ScRh$_{2}$In (Fm$\bar{3}$m) | r2SCAN meta-GGA | unscreened free-carrier plasma energy ħω_p: 3.16 eV | ħω of the lowest plasmon: 13.30 eV | localised surface plasmon Q factor (−ε$_{1}$/ε$_{2}$) for 633 nm light: 0.29 | solar absorptivity of the opaque material: 45 % | luminous transmittance of a 10 nm thick film: 35 % | absorptive part ε$_{2}$ of the interband dielectric function averaged from 800 to 2500 nm: 38
In$_{2}$Ga$_{17}$ (R$\bar{3}$m) | r2SCAN meta-GGA | unscreened free-carrier plasma energy ħω_p: 6.68 eV | ħω of the lowest plasmon: 13.27 eV | localised surface plasmon Q factor (−ε$_{1}$/ε$_{2}$) for 633 nm light: 2.1 | solar absorptivity of the opaque material: 11 % | luminous transmittance of a 10 nm thick film: 10 % | width of the hyperbolic frequency range: 0.00 eV